Simulation summary

With PBEsol (partly with r2SCAN force constants) + T-matrix and Boltzmann transport, we obtain for Znᵢ in germanium (zero net charge) (remark: the same calculation in r2SCAN missed its lab check; from a small supercell, whose images affect the defect strongly; the host's gap nearly or wholly closes in this functional; sensitive to a small gap between the defect's levels) a defect concentration nd that lowers κL by 10% at room temperature of 1.1e+19 cm^-3 and a defect concentration nd that lowers κL by 50% at room temperature of 2.3e+20 cm^-3. Calculations on Bi solute substituting for Ta at the screw dislocation with Burgers vector 1/2⟨111⟩ in cubic tantalum in Im3̄m, #229 (1/2⟨111⟩ dislocation, line along ⟨111⟩, one defect every 8.5 Å along the dislocation) with r2SCAN on PBEsol geometries (remark: this method missed its lab check) yield an Eb to the dislocation, positive if attractive of 0.10 eV. With TASK, we obtain for O_i near the a-HfO₂/a-InGaZn₄O₇ interface (z = 4.3 Å into a-HfO₂ (z = 0 at interface 1), bonding neighbors: q = +2, 2 Hf + 1 O, and q = -2, 3 Hf) (remark: one site in one model; shallow levels aren't counted) a thermodynamically stable charge state with EF at the valence band maximum of amorphous InGaZn₄O₇ of 1 e and an equilibrium defect charge in the n-type limit, EF = EC of amorphous InGaZn₄O₇ of -2 e. With transition-state theory on PBE0-D3(BJ), we obtain for the gas-phase reaction TiH(OtBu)3 → Ti(OtBu)2 + tBuOH (remark: not checked against measurements; the saddle lies below the separated products; the products need a change of spin) a log10[k∞(200 °C)/s⁻¹] of -12.2, a log10[k∞(300 °C)/s⁻¹] of -7.5 and a log10[k∞(400 °C)/s⁻¹] of -4.2. With HSE06 on r2SCAN+rVV10 geometries, we obtain for sphalerite-type Al₀.₇₅Sc₀.₂₅N with 4.17% Mg occupancy of the cation sites and 4.17% O occupancy of the anion sites (unstressed, disorder represented by a single Al₃₄Sc₁₂Mg₂N₄₆O₂ quasirandom cell) (remark: not checked against measurements) a ΔEv relative to wurtzite (anion alignment) of -0.22 eV and a CBO with respect to the wurtzite phase (anion-aligned, positive if higher than in wurtzite) of -0.80 eV. With rev-vdW-DF2, we obtain for SiF₂(a) → SiF(a) + F(a) on Ti₅Si₃(0001)-Si/Ti (remark: this method missed its lab check; the program warned about an electronic state; the barrier may be too low, as DFT didn't follow the whole path) a barrier height from the adsorbed reactant to the transition state of 0.55 eV and an Ea,app (from the gas-phase reactant) of -2.14 eV. With HISS + transition-state theory with a kT/h prefactor, we obtain for a Si dangling bond (backed by three Si, a centre of the Pb family) near the interface of Si(001)/Si₄O₅N₂ interface (0.9 Å into the Si from interface 1, total charge 0, reaction: Si• + H2 → Si-H + H) (remark: one path at one site in one model; the released atom ends up bonded, not free; the reactants have a lower arrangement; the same calculation in HSE06 missed its lab check) a base-10 logarithm of the zero-point-corrected forward rate in s⁻¹ at 125 °C of 9.8 and a base-10 logarithm of the zero-point-corrected forward rate in s⁻¹ at 400 °C of 11.3. Calculations on initially clean m-ZrO₂(1̄11) with an adsorbed HBr density of 5.3 × 10¹⁴ cm⁻² (cell area 1.33 nm²) with rev-vdW-DF2//r2SCAN+rVV10 (remark: a rebuilt layer, which a real surface needn't reach) yield an E_vac(modified) − E_vac(unmodified), each relative to the potential deep in the slab of 1.07 eV. With a collision-limit estimate on ωB97M(2)//PBE0-D3(BJ), we obtain for the gas-phase reaction ScCp2(SH) → ScCp2 + SH (remark: not checked against measurements) a log10 of the upper limit to the high-pressure-limit rate constant (s⁻¹) at 200 °C of -24.5, a log10 of the upper limit to the high-pressure-limit rate constant (s⁻¹) at 300 °C of -17.1 and a log10 of the upper limit to the high-pressure-limit rate constant (s⁻¹) at 400 °C of -11.9. Calculations on the reaction H₂O + Si(OH)(GeH₃)₂(SiH₃) → Si(OH)₂(GeH₃)₂ + SiH₄ in aqueous solution (pure water as a continuum only, non-dissociated solutes at 1 mol/L) with LC-ωPBE-D3(BJ)/SMD//B3LYP-D4 (remark: checked against only a few measurements) yield a ΔrG(25 °C) of -87.5 kJ/mol. With ωB97M-V//ωB97X-D3(BJ), we obtain for gaseous HfOI (name: iodooxohafnium) (remark: not checked against measurements) an IP_vert of 7.53 eV, an AIE of 7.46 eV and an adiabatic electron affinity (AEA) of 2.07 eV. Calculations on an Al atom (in AlCl2; bonded to 2 Cl, and to 2 N of the surface) of the adsorbed product of the step N-H* + AlCl3 → N-AlCl2* + HCl on NH₂/H-terminated AlN(101̄0) (one NH₂ on each top-layer Al, one H on each top-layer N) (adsorbed at a surface density of 1.08 × 10¹⁴ per cm²) with HSE06 ΔSCF on r2SCAN+rVV10 geometries (remark: not checked against measurements; the product may have lower forms) yield a shift in Al 2p3/2 core ionisation energy relative to aluminum attached to 3 Cl in AlCl₃ gas of -3.82 eV. With RPBE-D3//r2SCAN+rVV10, we obtain for adsorbed O₂ on amorphous SiO₂ at an OH coverage of 4.1 groups per nm² (molecular adsorption, coverage 0.69 nm⁻²) (remark: the same calculation in r2SCAN+rVV10 missed its lab check; one small patch, and a learned potential made the glass; the surface is metastable, as it has a lower form) an adsorption energy (negative if bound) of -0.14 eV. Calculations on Mn_{Ge} in zinc-blende Ge₀.₅Si₀.₅ (ordered structure, neutral charge state, 3 unpaired electrons) with HSE06 (partly with r2SCAN force constants) + T-matrix and Boltzmann transport (remark: the same calculation in r2SCAN missed its lab check; leaves out scattering by the defect's spin or reorientation; rough, as its electronic state depends on the k-points; the real, disordered material conducts heat much less well) yield a lattice heat conductivity for 1 × 10¹⁷ defects per cubic centimetre at room temperature of 130 W/m-K, a lattice thermal conductivity at room temperature for a defect concentration of 1 × 10¹⁸ cm⁻³ of 114 W/m-K, a phonon thermal conductivity at room temperature and a defect density of 1 × 10¹⁹ cm⁻³ of 74.9 W/m-K, a phonon thermal conductivity at room temperature and a defect density of 1 × 10²⁰ cm⁻³ of 31.4 W/m-K and a lattice thermal conductivity (LTC) with 1 × 10^21 defects/cm^3 at room temperature of 9.68 W/m-K. With PBE0-D3(BJ)//ωB97X-D3(BJ), we obtain for the gas-phase dissociative ionization e⁻ + GeEtCl → GeCl + C2H5⁺ + 2 e⁻ (remark: not checked against measurements) a thermochemical threshold Eth(0 K) of 10.63 eV. With ωB97M-V//ωB97X-D3(BJ), we obtain for the gas-phase dissociation BH(NMe3)⁺ → BH⁺ + NMe3 (remark: not checked against measurements) a dissociation energy at 0 K of 5.09 eV. With PBE0-D3(BJ)//ωB97X-D3(BJ), we obtain for gas-phase negative ion formation via e⁻ + NbF₂Cl₂ → NbF₂Cl⁻ + Cl (remark: not checked against measurements; a ground state's spin is unsure) a thermochemical threshold Eth(0 K) of 2.77 eV. Calculations on Zn₀.₆₇Mg₀.₃₃O in the NaCl (B1) structure containing 16.7% beryllium on the metal sites (unstressed, disorder represented by a single Zn₂₄Mg₁₆Be₈O₄₈ quasirandom cell) with r2SCAN+rVV10 (remark: not checked against measurements) yield a cell length a of 4.208 Å. Calculations on hexagonal LiZnGe in P6̄m2, #187 (cell and coordinates from the r²SCAN meta-GGA) with LAK + Boltzmann transport with a constant relaxation time (remark: the same calculation in r2SCAN missed its lab check on Hall coefficients for a constant mean free path; so anisotropic that a polycrystal's value can lie far from the mean) yield an ordinary low-field Hall coefficient RH for B ∥ a at 295 K (negative for electrons) of 6.68 ×10⁻¹⁰ m³/C, an ordinary part of the weak-field Hall coefficient at 295 K for H//c (RH < 0 if electron-like) of 4.35 ×10⁻¹⁰ m³/C and a low-field ordinary Hall constant at 295 K, averaged over field directions (positive if hole-like) of 5.91 ×10⁻¹⁰ m³/C. With B2GP-PLYP-D3(BJ)//ωB97X-D3(BJ), we obtain for the gas-phase dissociative ionization e⁻ + GaH2Br → GaHBr + H⁺ + 2 e⁻ (remark: not checked against measurements) a thermochemical threshold Eth(0 K) of 16.79 eV. With PBE0-D3(BJ)//ωB97X-D3(BJ), we obtain for the gas-phase dissociative electron attachment e⁻ + TiCpBr → TiBr⁻ + Cp (remark: not checked against measurements) a thermochemical threshold Eth(0 K) of 3.52 eV. Calculations on Mg solute at the Σ3 (112)[11̄0] STGB in fcc Al (areal solute density 1/0.78 nm⁻²) with PBEsol (remark: only its sign in r2SCAN was checked against measurements) yield a ΔW_sep per solute atom (Rice-Wang), as-cleaved solute site, negative for embrittlement of 0.00 eV. Calculations on the gas-phase reaction SiI3N(CH3)2 → SiI3NCH3 + CH3 with a collision-limit estimate on CCSD(T)//PBE0-D3(BJ) with Lindemann falloff (remark: not checked against measurements; a structure keeps a stray imaginary mode) yield an upper bound on the rate constant as log10(k/s⁻¹), 300 °C, 100 Pa N₂ of -13.5. With rev-vdW-DF2//r2SCAN+rVV10, we obtain for H2 adsorbed on a full inhibitor layer of hexamethyldisilazane (bound by SiMe3(NHSiMe3) → Si2C6H18N* + ½ H2; 1.7 per nm²) on clean TiN(100) surface (supercell area of 1.78 nm²) (remark: r2SCAN+rVV10 missed its lab check on layers' densities and losses) an energy of molecular adsorption, with negative values meaning bound of -0.05 eV.